formula; space group; case; functional; remark; result
single Sr atom on free-standing ML 1H-MoS2 with one empty S column; -; -; rev-vdW-DF2 on r2SCAN+rVV10 geometries; the same calculation in r2SCAN+rVV10 missed its lab check; "−ΔE_ads at the most stable site, relative to the free atom 3.50 eV; energy of the transition state for crossing the sheet, with the free atom as zero 3.43 eV; energy at the most stable site relative to an adatom on the pristine sheet -2.32 eV; energy at the top of the pass-through path measured from the adatom state on the pristine monolayer 4.61 eV"
single Au atom on S-deficient freestanding monolayer 1T-HfS2, one S atom removed from the top surface; -; -; RPBE on r2SCAN+rVV10 geometries; the same calculation in r2SCAN+rVV10 missed its lab check; "−ΔE_ads at the most stable site, relative to the free atom 3.36 eV; energy of the transition state for crossing the sheet, with the free atom as zero 0.13 eV; energy at the most stable site relative to an adatom on the pristine sheet -3.03 eV; energy at the top of the pass-through path measured from the adatom state on the pristine monolayer 0.45 eV"
one Na adatom on unsupported graphene with one missing C atom, under 6% biaxial tension; -; -; r2SCAN+rVV10; this method missed its lab check; "−ΔE_ads at the most stable site, relative to the free atom 2.59 eV; relative energy of the deepest site (zero: Na atom in its bulk) -1.46 eV; energy at the most stable site relative to an adatom on the pristine sheet -1.10 eV"
single Mo adatom on a free-standing pristine 1H-WS2 monolayer; -; -; r2SCAN+rVV10; "this method missed its lab check; a lower state that displaces an atom of the sheet isn't counted"; "−ΔE_ads at the most stable site, relative to the free atom 0.81 eV; relative energy of the deepest site (zero: Mo atom in its bulk) 5.18 eV"
aluminum (Al); Fm-3m; Mo_Al + H_i defect complex, 108-site supercell; r²SCAN; not checked against measurements; binding energy Eb in the most energetically favorable arrangement identified (positive values indicate attraction) 0.218 eV
copper (Cu); Fm-3m; pair of substitutional Ti and P atoms on the Cu sublattice, 108-site supercell, 4.45 Å apart, on lattice sites 4.37 Å apart, sharing 2 host neighbours; PBEsol on rescaled r2SCAN geometries; the same calculation in r2SCAN missed its lab check on indium's pairs in Cu and Ag; E_bind (> 0 attractive, < 0 repulsive) 0.016 eV
Mg (single atom) / free-standing 1L h-BN with divacancy; -; -; HSE06+rVV10 on r2SCAN+rVV10 geometries; the same calculation in r2SCAN+rVV10 missed its lab check; "−ΔE_ads at the most stable site, relative to the free atom 5.82 eV; energy of the transition state for crossing the sheet, with the free atom as zero -5.64 eV; energy at the most stable site relative to an adatom on the pristine sheet -5.66 eV; energy at the top of the pass-through path measured from the adatom state on the pristine monolayer -5.48 eV"
single Ta atom on freestanding pristine hexagonal bilayer SiO2; -; -; r2SCAN+rVV10; this method missed its lab check; "−ΔE_ads at the most stable site, relative to the free atom 2.00 eV; relative energy of the deepest site (zero: Ta atom in its bulk) 6.30 eV"
single Sc atom on freestanding pristine hexagonal bilayer SiO2; -; -; HSE06+rVV10 on r2SCAN+rVV10 geometries; the same calculation in r2SCAN+rVV10 missed its lab check; "−ΔE_ads at the most stable site, relative to the free atom 0.13 eV; energy of the transition state for crossing the sheet, with the free atom as zero 1.07 eV"
one Mn atom on free-standing monolayer 1T-PtS2 with one S vacancy in the upper face; -; -; rev-vdW-DF2 on r2SCAN+rVV10 geometries; "the same calculation in r2SCAN+rVV10 missed its lab check; a lower state that displaces an atom of the sheet isn't counted"; "−ΔE_ads at the most stable site, relative to the free atom 3.78 eV; energy at the most stable site relative to an adatom on the pristine sheet -1.08 eV"
single Zn atom on S-deficient freestanding monolayer GaS, one S atom removed from the top surface; -; -; HSE06+rVV10 on r2SCAN+rVV10 geometries; "the same calculation in r2SCAN+rVV10 missed its lab check; may not be converged; a lower state that displaces an atom of the sheet isn't counted"; "−ΔE_ads at the most stable site, relative to the free atom 0.65 eV; energy at the most stable site relative to an adatom on the pristine sheet -0.51 eV"
one potassium atom on an unsupported, defect-free monolayer of 1T-ZrS2; -; -; rev-vdW-DF2 on r2SCAN+rVV10 geometries; the same calculation in r2SCAN+rVV10 missed its lab check; −ΔE_ads at the most stable site, relative to the free atom 2.83 eV
Ru on free-standing pristine graphene under +4% biaxial strain (tensile); -; -; rev-vdW-DF2 on r2SCAN+rVV10 geometries; the same calculation in r2SCAN+rVV10 missed its lab check; "−ΔE_ads at the most stable site, relative to the free atom 2.31 eV; energy of the transition state for crossing the sheet, with the free atom as zero 3.94 eV"
Ni single atom on free-standing 1L 1T-PtSe2 with one V_Pt; -; -; RPBE on r2SCAN+rVV10 geometries; "the same calculation in r2SCAN+rVV10 missed its lab check; a much deeper state that heals the lattice may be missing; a lower state that displaces an atom of the sheet isn't counted"; −ΔE_ads at the most stable site, relative to the free atom 4.12 eV
single Sn adatom on suspended graphene containing a H-passivated divacancy, one H on each of its 4 edge atoms; -; -; rev-vdW-DF2 on r2SCAN+rVV10 geometries; the same calculation in r2SCAN+rVV10 missed its lab check; "−ΔE_ads at the most stable site, relative to the free atom 1.20 eV; energy of the transition state for crossing the sheet, with the free atom as zero 1.62 eV; energy at the most stable site relative to an adatom on the pristine sheet -0.73 eV; energy at the top of the pass-through path measured from the adatom state on the pristine monolayer 2.09 eV"
single Cd adatom on a free-standing pristine 1H-MoSe2 monolayer; -; -; rev-vdW-DF2 on r2SCAN+rVV10 geometries; the same calculation in r2SCAN+rVV10 missed its lab check; "−ΔE_ads at the most stable site, relative to the free atom 0.17 eV; energy of the transition state for crossing the sheet, with the free atom as zero 5.32 eV"
one Ag atom on free-standing monolayer 1H-MoS2 with O in place of both S atoms of one column; -; -; r2SCAN+rVV10; this method missed its lab check; "−ΔE_ads at the most stable site, relative to the free atom 0.89 eV; energy of the transition state for crossing the sheet, with the free atom as zero 5.04 eV; relative energy of the deepest site (zero: Ag atom in its bulk) 2.27 eV; E_f of the penetration transition state (μ_Ag = bulk Ag) 8.21 eV; energy at the most stable site relative to an adatom on the pristine sheet -0.02 eV; energy at the top of the pass-through path measured from the adatom state on the pristine monolayer 5.91 eV"
one Sb atom on suspended single-layer 1H-MoS2 with a pair of neighbouring V_S in the upper face; -; -; RPBE on r2SCAN+rVV10 geometries; the same calculation in r2SCAN+rVV10 missed its lab check; "−ΔE_ads at the most stable site, relative to the free atom 2.38 eV; energy of the transition state for crossing the sheet, with the free atom as zero 3.68 eV; energy at the most stable site relative to an adatom on the pristine sheet -2.58 eV; energy at the top of the pass-through path measured from the adatom state on the pristine monolayer 3.48 eV"
single Cu atom on free-standing monolayer 1H-MoS2 with a V_MoS3 vacancy complex (one Mo and three neighbouring S, cut from the upper face); -; -; rev-vdW-DF2 on r2SCAN+rVV10 geometries; the same calculation in r2SCAN+rVV10 missed its lab check; "−ΔE_ads at the most stable site, relative to the free atom 3.67 eV; energy at the most stable site relative to an adatom on the pristine sheet -2.32 eV"
one K atom on suspended single-layer 1H-WS2 with a pair of neighbouring V_S in the upper face; -; -; RPBE on r2SCAN+rVV10 geometries; the same calculation in r2SCAN+rVV10 missed its lab check; "−ΔE_ads at the most stable site, relative to the free atom 2.16 eV; energy of the transition state for crossing the sheet, with the free atom as zero 8.22 eV; energy at the most stable site relative to an adatom on the pristine sheet -1.41 eV; energy at the top of the pass-through path measured from the adatom state on the pristine monolayer 8.97 eV"
single Ga atom on freestanding 1T-SnS2 monolayer with two S vacancies at nearest sites on opposite faces; -; -; r2SCAN+rVV10; this method missed its lab check; "−ΔE_ads at the most stable site, relative to the free atom 2.20 eV; relative energy of the deepest site (zero: Ga atom in its bulk) 0.84 eV; energy at the most stable site relative to an adatom on the pristine sheet 0.06 eV"
Li single atom + V_S(top) in free-standing 1H-NbS2 monolayer; -; -; r2SCAN+rVV10 on rev-vdW-DF2 geometries; "this method missed its lab check; noisy, as this method makes the sheet falsely magnetic"; "−ΔE_ads at the most stable site, relative to the free atom 3.63 eV; energy of the transition state for crossing the sheet, with the free atom as zero -0.13 eV; energy at the most stable site relative to an adatom on the pristine sheet 0.03 eV; energy at the top of the pass-through path measured from the adatom state on the pristine monolayer 3.53 eV"
one bismuth atom on an unsupported, defect-free monolayer of 1T-PtSe2; -; -; RPBE on r2SCAN+rVV10 geometries; "the same calculation in r2SCAN+rVV10 missed its lab check; may not be converged"; "−ΔE_ads at the most stable site, relative to the free atom 0.21 eV; energy of the transition state for crossing the sheet, with the free atom as zero 2.21 eV"
one W atom on suspended single-layer h-BN with a 21.8° tilt GB made of 5-7 rings, N-N bonded; -; -; rev-vdW-DF2 on r2SCAN+rVV10 geometries; the same calculation in r2SCAN+rVV10 missed its lab check; "−ΔE_ads at the most stable site, relative to the free atom 3.51 eV; energy at the most stable site relative to an adatom on the pristine sheet -3.16 eV"